Simulation summary

We ran transition-state theory on HSE06-D3(BJ)//r2SCAN+rVV10 on the reaction PH3(g) + H* → PH2* + H2(g) (exchange with a surface group; the two bonds swap partners) at a surface Ge atom on H-covered Ge(110) (1.36 nm² cell) (remark: not checked against measurements) and found that its log10(rate/s⁻¹) per free site from the gas at 1 Torr, 300 °C is -13.7, its log10(rate/s⁻¹) per free site from the gas at 1 Torr, 400 °C is -11.2, its log10(rate/s⁻¹) per free site from the gas at 1 Torr, 500 °C is -9.3, its log10 of the rate constant in s⁻¹ from the adsorbed state at 300 °C is -6.6 and its log10 of the rate constant in s⁻¹ from the adsorbed state at 400 °C is -3.9.